DFT results

epsilon-TiH2 (space group I4/mmm), (101) surface, 12.6 Å film | DFT (LDA) | electronic DOS in a window of about ±0.2 eV centered on the Fermi energy: 0.520 states/eV per atom
Pt-Ni compound Pt2Ni3, film with its surfaces parallel to the (100) planes, ~8 Å thick ({211} of the parent cubic lattice), outermost Pt replaced by Au | DFT (LDA) | electronic DOS in a window of about ±0.2 eV centered on the Fermi energy: 1.572 states/eV per atom | DOS spin polarization near E_F: -71.14 % | largest atomic spin magnetic moment: 0.709 μB
HfZrSi2 (hafnium zirconium silicide), film with its surfaces parallel to the (001) planes, ~12 Å thick, indexed on the ordered crystal's axes, outermost Zr replaced by Sc | DFT-PBEsol | electronic DOS in a window of about ±0.2 eV centered on the Fermi energy: 0.606 states/eV per atom
HfZr2N3 (hafnium zirconium nitride) (space group P-3m1), (10-10) surface plane, thickness t = 5.5 Å | DFT (LDA) | electronic DOS in a window of about ±0.2 eV centered on the Fermi energy: 0.518 states/eV per atom